Simulation summary

Sc₂CuHg (Fm3̄m)
functional: GGA-PBEsol
ρ_calc: 7.81 g/cm³
electronic DOS g(E_F): 0.79 per eV per atom

LaMn2Ge2 (I4/mmm)
functional: GGA-PBE
ρ_calc: 6.87 g/cm³
ΔE vs. competing phases: -23 meV/atom
cohesive energy: 4.36 eV atom⁻¹
electronic DOS g(E_F): 0.59 per eV per atom

YCo2In (Pmma)
functional: r²SCAN
ρ_calc: 7.35 g/cm³
cohesive energy: 4.29 eV atom⁻¹
electronic DOS g(E_F): 0.553 per eV per atom

LiScSiO₄ (Cmcm)
functional: r²SCAN
ρ_calc: 3.28 g/cm³
ΔE vs. competing phases: 31 meV/atom
cohesive energy: 6.29 eV atom⁻¹

Nd₄Te₃S₄ (C2/m)
functional: GGA-PBE
ρ_calc: 5.31 g/cm³
ΔE vs. competing phases: 13 meV/atom

AlCrO3(AsO4) (P-1), no spin
functional: r²SCAN
ρ_calc: 3.59 g/cm³
cohesive energy: 4.95 eV atom⁻¹

diaboleite (Pb₂Cu(OH)₄Cl₂)
functional: r2SCAN+rVV10
ρ_calc: 5.51 g/cm³
ΔE vs. competing phases: 3 meV/atom
cohesive energy: 3.78 eV atom⁻¹
lab value: density = 5.42 g/cm³ (diaboleite, single crystal, microbalance)

Cs₂CrVCl₆ (C2/m)
functional: r2SCAN+U
ρ_calc: 3.40 g/cm³
ΔE vs. competing phases: 3 meV/atom

TiV₂GeB₄ (P6̄m2)
functional: r²SCAN
ρ_calc: 5.67 g/cm³
cohesive energy: 6.12 eV atom⁻¹
electronic DOS g(E_F): 0.46 per eV per atom

Pt₅TlSi (P4/mmm)
functional: r²SCAN
ρ_calc: 17.63 g/cm³
ΔE vs. competing phases: 12 meV/atom
cohesive energy: 5.40 eV atom⁻¹
electronic DOS g(E_F): 0.43 per eV per atom

Sr2TiO3F2 (P4/nmm)
functional: r²SCAN
ρ_calc: 4.58 g/cm³
ΔE vs. competing phases: 75 meV/atom
cohesive energy: 5.99 eV atom⁻¹

BaY₂S₄ (C2/m)
functional: r2SCAN+rVV10
ρ_calc: 4.06 g/cm³
cohesive energy: 5.74 eV atom⁻¹
lab value: BaY2S4 (CaFe2O4 type, Pnma): density = 4.03 g/cm³ (X-ray density)

RbSrCl₃ (Cmcm)
functional: r2SCAN+rVV10
ρ_calc: 2.97 g/cm³
ΔE vs. competing phases: 29 meV/atom
cohesive energy: 4.01 eV atom⁻¹

Zr₄Fe₆Ge₇ (Im3̄m)
functional: GGA-PBEsol
ρ_calc: 8.03 g/cm³
electronic DOS g(E_F): 0.61 per eV per atom

NdNbO₄ (Cmc2₁)
functional: r2SCAN+rVV10
ρ_calc: 6.33 g/cm³

ordered Sr₀.₅Ca₀.₅MoO₃ (P2₁/m)
functional: r2SCAN+U
ρ_calc: 5.54 g/cm³
ΔE vs. competing phases: 14 meV/atom

Heusler Ru₂MnSb
functional: r2SCAN+rVV10
ρ_calc: 10.61 g/cm³
ΔE vs. competing phases: -83 meV/atom
cohesive energy: 5.17 eV atom⁻¹
electronic DOS g(E_F): 0.41 per eV per atom

zinc blende LiBr
functional: GGA-PBE
ρ_calc: 2.82 g/cm³
ΔE vs. competing phases: -1067 meV/atom
cohesive energy: 3.07 eV atom⁻¹
lab value: LiBr (NaCl type, Fm-3m): cohesive energy = 3.23 eV per atom; LiBr (cubic, Fm-3m): density = 3.46 g/cm³ (298 K)

Nb₂AlC (R3̄m)
functional: r2SCAN+rVV10
ρ_calc: 6.33 g/cm³
cohesive energy: 6.74 eV atom⁻¹
electronic DOS g(E_F): 0.572 per eV per atom
lab value: Nb2AlC (P63/mmc): density = 6.5 g/cm³ (theoretical density from lattice parameters)

CaRuGe (P4/nmm)
functional: r²SCAN
ρ_calc: 5.74 g/cm³
ΔE vs. competing phases: -48 meV/atom
cohesive energy: 4.69 eV atom⁻¹
electronic DOS g(E_F): 0.33 per eV per atom

Zr₅Ta₃N₄ (P4/mmm)
functional: r²SCAN
ρ_calc: 9.88 g/cm³
ΔE vs. competing phases: 27 meV/atom
cohesive energy: 7.25 eV atom⁻¹
electronic DOS g(E_F): 0.43 per eV per atom

rhombohedral CsPbF₃
functional: GGA-PBE
ρ_calc: 5.66 g/cm³
ΔE vs. competing phases: -39 meV/atom
cohesive energy: 3.94 eV atom⁻¹
lab value: CsPbF3 (Pm-3m): density = 6 g/cm³

ZrTiAsTe (P3m1)
functional: r²SCAN
ρ_calc: 6.64 g/cm³
ΔE vs. competing phases: 123 meV/atom
cohesive energy: 4.85 eV atom⁻¹
electronic DOS g(E_F): 0.45 per eV per atom

GdZnI₅ (P1̄)
functional: r2SCAN+rVV10
ρ_calc: 5.04 g/cm³
ΔE vs. competing phases: 40 meV/atom
cohesive energy: 3.05 eV atom⁻¹

KAg2PS4 (I-42m)
functional: r2SCAN+rVV10
ρ_calc: 3.90 g/cm³
ΔE vs. competing phases: -22 meV/atom
cohesive energy: 3.47 eV atom⁻¹

Mn₄O₅(OH)₃ (P1)
functional: r2SCAN+U
ρ_calc: 4.30 g/cm³

CsAsS₂ (C2/c)
functional: r²SCAN
ρ_calc: 3.21 g/cm³
cohesive energy: 3.12 eV atom⁻¹

CsAuCl₄ (C2/c)
functional: r2SCAN+rVV10
ρ_calc: 4.34 g/cm³
ΔE vs. competing phases: -54 meV/atom
cohesive energy: 2.85 eV atom⁻¹
lab value: density = 4.118 g/cm³ (monoclinic)

marcasite-type MnSb₂
functional: r2SCAN+rVV10
ρ_calc: 6.98 g/cm³
ΔE vs. competing phases: 29 meV/atom
cohesive energy: 3.15 eV atom⁻¹
electronic DOS g(E_F): 0.34 per eV per atom

Cs₄SrCdSe₄ (I222)
functional: r2SCAN+rVV10
ρ_calc: 4.31 g/cm³
ΔE vs. competing phases: 64 meV/atom
cohesive energy: 3.15 eV atom⁻¹

BiGe₃Te₂ (R3̄m)
functional: r2SCAN+D4
ρ_calc: 6.42 g/cm³
ΔE vs. competing phases: 103 meV/atom
electronic DOS g(E_F): 0.08 per eV per atom

Mn₂Ni₃Pt₃ (R3̄m)
functional: r²SCAN
ρ_calc: 13.58 g/cm³
ΔE vs. competing phases: 47 meV/atom
cohesive energy: 5.06 eV atom⁻¹
electronic DOS g(E_F): 0.43 per eV per atom